Calculated properties

According to r2SCAN, trigonal Ba$_{2}$SrAg$_{6}$ (space group P-31m) has a lattice constant a of 8.373 angstrom and a c-axis length of 4.253 angstrom. According to r2SCAN, the (11-20) surface of HgMgTe2 (space group R3m) (4.6 Å film) has an average distance from each atom to its closest neighbor of 2.738 angstrom, a geometric slab thickness excluding atomic radii of 2.889 angstrom and a minimum atomic pair distance r$_{min}$ of 2.721 angstrom. According to HSE06, the (100) face of RbLi2F3 (space group Immm) (5.8 Å thick) has a calculated band gap of 7.38 eV. According to r2SCAN, the (010) facet of monoclinic Ir$_{3}$Zn$_{7}$ (space group C2/m) (7.7 Å thick) has an E$_{vac}$ − E$_{F}$ of 4.50 eV. According to PBEsol, a Rb-for-K substitution in KIn$_2$ClBr$_2$ (space group I4/mmm, no. 139) (1 out of 5) has a median ħω of optical transitions of 4.301 eV. At the SG4 level, the (11-20) facet of rhombohedral Pb$_{2}$CdSnSe$_{4}$ (space group R3m) (8.4 Å thick) (remark: doubtful: it includes the strain energy of another functional's geometry) shows a surface energy of 0.31 J/m^2. At the HSE06 level, tetragonal WIr$_{2}$Ga (space group P4/mmm) shows a calculated band gap of 0.00 eV. According to N12-SX, the (110) facet of cubic CdPo (space group F-43m) (14.2 Å thick) has a calculated band gap of 1.01 eV. According to PBEsol, neutral V$_{Mg}$ in tetragonal RbKMgH$_{4}$ (space group I4mm) (supercell of 63 atoms) has a total magnetization of the cell of 1.997 μB and a maximum local spin moment of 0.237 μB. According to r2SCAN, monoclinic Ti$_{4}$Ru$_{6}$Bi$_{2}$SbAs (space group Cm) (remark: doubtful) has an electron band mass of 0.73 mₑ. At the r2SCAN level, triclinic VMnCoPt (space group P-1) (remark: doubtful) shows a lattice constant a of 3.655 angstrom, a b-axis lattice constant of 3.788 angstrom, a c-axis length of 3.860 angstrom, a ρ$_{calc}$ of 11.18 g cm⁻³, an average distance from each atom to its closest neighbor of 2.631 angstrom and an average nearest-neighbor distance around Mn (CN = 12) of 2.665 angstrom. At the HSE06 level, a neutral Cu-on-Te antisite (next to 1 Cu, 1 Hg and 2 In) in CuHgInTe3 (space group Cm) (36-atom cell) shows a calculated energy gap between occupied and unoccupied states of 0.000 eV. According to PBEsol+DMFT, a (010) film of MnFe6Al5 (about 12 Å thick ({110} on the underlying cubic axes), with Sn for the outermost Al) has a maximum PM-phase persistent d-shell moment of 2.481 μB and a largest equal-time local magnetic moment of any d shell of 2.917 μB. According to r2SCAN, Al$_{Cd}$ (site 2 of 2) in triclinic MgCd$_{2}$Hg$_{4}$Te$_{7}$ (space group P1) (1/4 substitution) has a lattice constant a of 4.647 angstrom, a b-axis lattice constant of 10.34 angstrom, a c-axis length of 11.30 angstrom, a mean distance between the dopant and its 4 nearest neighbours of 2.669 angstrom and a ΔV/V (per-atom volumes) of -0.114 %. According to r2SCAN+rVV10, a 2D slab of rhombohedral SiTe (space group R-3m) (3 monolayers) (remark: doubtful) has an E$_{vac}$ − E$_{F}$ of 3.92 eV. At the HSE06 level, orthorhombic La$_{3}$IrAu (space group Cmcm) shows a calculated band gap of 0.00 eV. At the PBEsol level, MoCoNi2 (space group Cmcm) shows a V/N of 11.3 A^3/atom. According to PBEsol, Ga$_{Sn}$ in tetragonal MgTl$_{2}$SnS$_{4}$ (space group I-42m) (1/4 substitution) has a substitutional energy of -0.03 eV. At the r2SCAN level, monoclinic Zr$_{2}$HfMoC$_{4}$ (space group P2/m) shows a density of states within about 0.4 eV of the Fermi energy of 0.337 states/eV per atom. At the PBEsol level, the (010) surface of Cs2PdSb2 (space group Cmcm) (15.1 Å film) shows a CBM depth below vacuum of 1.70 eV. According to PBEsol, the (010) facet of orthorhombic Cs$_{2}$TlAs (space group Amm2) (5.6 Å thick) has a valence band maximum below the vacuum level of 1.76 eV. At the PBEsol level, Hf$_{In}$ (site 1 of 3) in orthorhombic In$_{3}$GaAl$_{3}$P$_{7}$ (space group Imm2) (1/6 substitution) (remark: doubtful) shows a total magnetization of the cell of 0.167 μB and a maximum local spin moment of 0.055 μB. At the r2SCAN+rVV10+SOC level, Sr substituting for Ca in Ca2RuZn3 (space group R-3m) (1 in 8) shows a density of states within about 0.4 eV of the Fermi energy of 0.478 states/eV per atom. According to r2SCAN, Cu$_{Pd}$ (site 3 of 7) in orthorhombic Fe$_{3}$Pd$_{13}$ (space group Amm2) (1/26 substitution) (remark: doubtful) has a total magnetization of the cell of 27.86 μB. According to r2SCAN+D3(BJ), a 2D slab of rhombohedral RhSb$_{3}$S$_{8}$ (space group R-3m) (layer count 1) has a density of states within about 0.2 eV of the Fermi energy of 0.481 states/eV per atom. At the HSE06 level, TaWMo2N4 (space group C2) shows a density of states within about 0.4 eV of the Fermi energy of 0.423 states/eV per atom. According to SOGGA, a vanadium atom occupying a Cr lattice site (4-fold site) in tetragonal MgCr$_{5}$Se$_{8}$ (space group I-4m2) (1/10 substitution) (remark: doubtful: the average over energy may be far from the value at the Fermi level itself, and can even change the other way) has a density of states within about 0.4 eV of the Fermi energy of 0.319 states/eV per atom and a spin polarization around the Fermi energy of 93.50 %. At the rVV10 level, neutral Te$_{Se}$ (next to 3 Hf) in trigonal HfZrSe$_{2}$Te$_{2}$ (space group P-3m1) (supercell of 48 atoms) shows a density of states within about 0.4 eV of the Fermi energy of 0.244 states/eV per atom. According to PBEsol, Ga$_{Hg}$ in monoclinic HgWO$_{4}$ (space group C2/c) (1/4 substitution) has a substitutional energy of -1.39 eV. According to HISS, a (11-20) surface slab of Ga$_{3}$AlPSb$_{3}$ (thickness ≈ 8 Å, indices referred to the ordered cell, Bi substituted for the outermost Sb) has a calculated lowest direct band-gap energy E$_{dir}$ of 1.787 eV. According to PBEsol, monoclinic CuAuBi$_{2}$Te$_{6}$ (space group Cm) has an energy of mixing ΔE$_{mix}$ (reference states: CuBiTe$_{3}$ and AuBiTe$_{3}$, both in space group Cmc21) of 2.135 meV atom⁻¹. At the DD-PBE0 level, orthorhombic Sn$_{3}$Si$_{3}$N$_{8}$ (space group Imm2) shows a calculated band gap of 2.93 eV.